First-principles data

Q: What does HSE03 give for CaLa4HgSe8 in I-4?
A: The theoretical band gap E_g is 1.0 eV.

Task: estimate the PET-OMAD-S (machine-learned potential) result for brookite TiO₂ in Pbca (uniaxially strained by -1% along [001]).
Answer: energy relative to the unstrained structure 0.637 meV/atom and σ_uniaxial (tensile > 0) -1.933 GPa